Simulation summary

- In5Ir2Ca (space group Immm): r2SCAN meta-GGA σ_abs/V for a small spherical nanoparticle in water at λ = 400–700 nm 19 μm²/μm³, σ_abs/V for a small spherical nanoparticle in water at λ = 700–1350 nm 5.8 μm²/μm³
- GaNi2Mg (space group P4/mmm): r2SCAN meta-GGA σ_abs/V for a small spherical nanoparticle in water at λ = 400–700 nm 22 μm²/μm³, σ_abs/V for a small spherical nanoparticle in water at λ = 700–1350 nm 8.1 μm²/μm³